DFT results

amorphous multicomponent oxide with In, Ga and Zn cations in a mole ratio of 10:1:1, Zn atom (bonded to 4 O; 3.42 Å from the defect) at an O vacancy holding one H (charge -1; as H on metal; the missing O was bonded to 4 In; nearest metals In at 2.0 Å, In at 2.0 Å, In at 2.5 Å, In at 2.5 Å and Zn at 3.4 Å); DFT (r2SCAN) (remark: not checked against measurements; a learned potential made the glass; it may ionize in a larger cell; metals trap two of the electrons, and in HSE06 such forms are almost never as stable as charge +1; without the cell's charged background, about 0.2 eV higher per unit of positive charge; with the core hole its sign may differ); initial-state Zn 1s binding-energy shift (relative to its element's mean in the defect-free film) 0.17 eV; initial-state Zn 1s binding-energy shift (relative to the same atom without the defect) -0.10 eV
hydroxylated α-Al2O3(0001), with 15.3 bridging OH per nm², C atom (in a molecule with no bond to the surface; bonded to 2 N) of intact adsorbed 1,3-dimethylimidazol-2-ylidene, coverage 0.73 per nm²; PBEsol ΔSCF on r2SCAN+rVV10 geometries; core-level C 1s binding energy (from the vacuum level of the adsorbate-free surface, calibrated to one measured line) 289.94 eV
third transition state in the aqueous cleavage of the Si-Sb bond of Si(OH)3-SbH2 (a cluster model of antimony-doped silicon) by F⁻, 3 further explicit waters, etchant at 1 mol/L, associative path; at this point: H transfer; ωB97M-V/SMD//B3LYP-D4; intrinsic atomic orbital charge on the central Si 1.94 e; intrinsic atomic orbital charge on the leaving Sb -0.15 e
β-ZrF₄(100) with one added ZrF₄ unit, reaction Zr* + 4 F* + 4 iPrOH(g) → Zr(OiPr)4(g) + 4 HF(g) at the added Zr atom (originally bonded to 6 F), 1.54 nm² cell; RPBE//r2SCAN+rVV10 (remark: r2SCAN+rVV10 missed its lab check on which materials etch); overall reaction energy per atom removed 2.01 eV